Calculated properties

Na2KBO3 [#59] by r2SCAN meta-GGA => energy above the convex hull 0.0 meV per atom, cohesive energy 4.68 eV atom⁻¹, density 2.58 g/cm³